Simulation summary

Compound  Space group  Case  Functional  Remark  Energy of formation [eV]
ZrP2O6F2  -  neutral vacancy on the O sublattice in a sheet, 33-site supercell, all Δμ = 0 relative to the elemental phases  HSE06 hybrid DFT  -  4.61
KMgAgS2  P2/c  neutral O interstitial, 40-atom cell, from the pure elements  DFT-LDA  doubtful: it includes the strain energy of another functional's geometry  -1.71
AlCu5Ag6  Amm2, orthorhombic  neutral vacancy on the Cu sublattice (next to 4 Ag and 8 Cu), 36-site supercell, all Δμ = 0 relative to the elemental phases  r2SCAN+rVV10  -  0.76
Ru2CsAs2  I4/mmm, tetragonal  neutral Ru-on-As antisite, 25-site supercell, all Δμ = 0 relative to the elemental phases  SevenNet-l3i5 (machine-learned potential)  -  3.48
AlTi4GeC2  P-6m2, hexagonal  neutral Al-on-Ti antisite (site 1 of 2), 32-site supercell, all Δμ = 0 relative to the elemental phases  GGA-PBEsol  -  1.81
Ag4Cu3  R3m  neutral Ag interstitial, 28-atom cell, Ag-rich  r2SCAN meta-GGA  -  1.80
In5AlP3As3  P1  neutral P vacancy (site 3 of 3), 24-atom cell, from the pure elements  HSE06 hybrid DFT  doubtful: it includes the strain energy of another functional's geometry  3.06
Sr2Pd4Zn3Al  P-4m2  neutral Pd vacancy (site 1 of 3), 30-atom cell, from the pure elements  HSE06 hybrid DFT  doubtful: it includes the strain energy of another functional's geometry  1.63
InZr6Hf  P4/mmm, tetragonal  neutral vacancy on the In sublattice, 32-site supercell, all Δμ = 0 relative to the elemental phases  r2SCAN+SOC  doubtful: it includes the strain energy of another functional's geometry  3.71
Ba2Pt6GaGe  R-3m  neutral Pt vacancy, 30-atom cell, from the pure elements  MACE-MPA-0 (machine-learned potential)  -  0.92
Rh6SrSiAs3  P-6m2, hexagonal  neutral vacancy on the As sublattice, 33-site supercell, all Δμ = 0 relative to the elemental phases  r2SCAN meta-GGA  -  2.69
Zr2Hf2S3Se5  P1, triclinic  neutral vacancy on the Zr sublattice (next to 4 S and 2 Se), 24-site supercell, all Δμ = 0 relative to the elemental phases  HSE06+D3(BJ)  doubtful: it includes the strain energy of another functional's geometry  7.42
Zn3PdPt2Zr3  P31m, trigonal  neutral B interstitial, 27-site supercell, all Δμ = 0 relative to the elemental phases  r2SCAN+SOC  doubtful: it includes the strain energy of another functional's geometry  1.24
ordered Sr0.25Ca0.75Zn2  P3m1, trigonal  neutral H interstitial, 36-site supercell, all Δμ = 0 relative to the elemental phases  r2SCAN meta-GGA  -  -0.11
Cu3Ni3Ti2  R32, rhombohedral  neutral Ni-on-Cu antisite, 32-site supercell, all Δμ = 0 relative to the elemental phases  DFT-LDA  doubtful: it includes the strain energy of another functional's geometry  -0.19
Cu11Ga3  Pm  neutral Cu vacancy (site 4 of 6), 28-atom cell, Ga-rich  r2SCAN meta-GGA  -  0.67